DFT results

We ran r2SCAN+U on trigonal CoO6Sb2 (space group #162) and found that its average Co Bader charge is 1.50 e, its average Sb Bader charge is 3.05 e and its average O Bader charge is -1.27 e.
When Ce2ZrSe5 (space group Pnma) is calculated with r2SCAN, the mass per unit volume is 6.40 g/cm3.
We ran r2SCAN on tetragonal Au2MgPt5 (space group #139) and found that its E_f is -0.29 eV/atom.
We ran r2SCAN+rVV10 on Rb4PaNp3S8 (space group R-3m) and found that its μ_0M_s is 0.36 T and its spin polarisation at the Fermi level is 100 %.
When monoclinic Se2Te (space group #5) is calculated with r2SCAN+rVV10 shifted to the HSE06 gap, the theoretical absorption threshold measured from the band-gap energy is 0.09 eV, the E_onset (direct absorption, α = 10/μm) is 1.71 eV, the α_dir(589 nm) is 28 per μm and the ideal PCE at 0.5 μm absorber thickness (direct transitions only) is 29.5 %.
We ran r2SCAN on LaIrPd2Al4 (space group R-3m) and found that its dip position in the reflection spectrum is 600 nm and its reflectivity at the bottom of the spectral dip is 48 %.
When the 121Sb Mössbauer resonance in orthorhombic PSb2Sc3 (space group #70) is calculated with r2SCAN, the site-averaged isomer shift δIS (rel. to InSb) is 1.17 mm/s.
We ran r2SCAN+rVV10 on triclinic Ag2Br8SrTh (space group #2) and found that its mean Bader basin volume V_Bader of Ag is 23.4 Å3, its mean Bader basin volume V_Bader of Sr is 19.9 Å3, its mean Bader basin volume V_Bader of Th is 21.2 Å3 and its mean Bader basin volume V_Bader of Br is 37.8 Å3.
When KNaLiPS4 (space group I-4) is calculated with r2SCAN, the ∂Eg/∂p is -30.7 meV/GPa, the theoretical derivative of the band gap with respect to ln V is 0.85 eV, the theoretical hydrostatic deformation potential of the lowest direct gap (dE/d ln V) is 0.85 eV and the bulk modulus is 27.7 GPa.
When monoclinic Ac2CeO8U (space group #10) is calculated with r2SCAN shifted to the HSE06 gap, the principal index of refraction at λ = 589 nm with vibration direction 38° from c is 2.20, the refractive index n along [010] at λ = 589 nm is 2.37 and the 589 nm refractive index along an indicatrix axis inclined at 43° to a is 2.43.
When monoclinic Mg3RhSr (space group #11) is calculated with r2SCAN, the n(Rh 4d) per atom summed over filled states is 9.1 and the band center ε_4d − EF of occupied Rh states is -1.87 eV.
We ran r2SCAN on tetragonal MgZn2Zr3 (space group #123) and found that its minimum zirconium–zinc bond distance d_min is 2.88 Å and its minimum magnesium–zirconium bond distance d_min is 3.03 Å.
When orthorhombic Br4CuKNa2 (space group #63) is calculated with HSE06, the theoretical electronic band gap is 3.92 eV.
When the 119Sn Mössbauer spectrum of Sc2Sn (space group P63/mmc) is calculated with r2SCAN, the isomer shift at Sn nuclei (CaSnO3 or SnO2 standard) is 1.68 mm/s, the Mössbauer quadrupole splitting of tin is -0.22 mm/s, the electric field gradient (EFG) Vzz at tin nuclei is 2.65 ×10²¹ V/m² and the Sn quadrupolar asymmetry parameter ηQ is 0.00.
We ran r2SCAN on tetragonal Cu3Ge4Sr2Zn (space group #115) and found that its optical dielectric constant (real part, 633 nm) is -4.7 and its optical dielectric constant (imaginary part, 633 nm) is 6.9.
When orthorhombic S2TeY2 (space group #71) is calculated with r2SCAN+rVV10, the elastic stiffness constant C11 is 95.0 GPa, the elastic stiffness constant C12 is 31.9 GPa, the elastic stiffness constant C13 is 29.4 GPa, the elastic stiffness constant C22 is 135 GPa, the elastic stiffness constant C23 is 36.3 GPa and the elastic stiffness constant C33 is 64.6 GPa.
We ran r2SCAN on hexagonal Ca2Ni12Si7 (space group #174) and found that its absorption cross section per unit volume of a small sphere in water from 400 to 700 nm is 21 μm²/μm³ and its absorption cross section per unit volume of a small sphere in water from 700 to 1350 nm is 5.5 μm²/μm³.
We ran HSE06 on monoclinic Br4InK2Tl (space group #10) and found that its theoretical electronic band gap is 3.54 eV.
We ran r2SCAN on Nb2Ru3Ir3 (space group Pmmm) and found that its elastic stiffness constant C44 is 234 GPa, its elastic stiffness constant C55 is 236 GPa and its elastic stiffness constant C66 is 231 GPa.
When trigonal O6PdSb2 (space group #162) is calculated with r2SCAN shifted to the HSE06 gap, the static index of refraction (electronic only) is 2.13, the ion-clamped dielectric constant is 4.52, the refractive index at a wavelength of 589 nm is 2.24, the static electronic birefringence is 0.013, the birefringence at a wavelength of 589 nm is 0.016 and the Abbe no. is 10.
We ran r2SCAN on hexagonal Ga3Y (space group #194) and found that its optical dielectric constant (real part, 633 nm) is -7.4 and its optical dielectric constant (imaginary part, 633 nm) is 41.
We ran r2SCAN on trigonal H8NaRb3Zn2 (space group #164) and found that its E_f is -0.30 eV/atom.
When rhombohedral KO12Sb3Zn4 (space group #146) is calculated with r2SCAN, the bulk modulus B0 is 127 GPa.
When Pu4ZrO10 (space group R-3m) is calculated with r2SCAN+U, the n(O 2p) per atom summed over filled states is 4.7 and the occupied O 2p band center relative to the valence band maximum is -3.19 eV.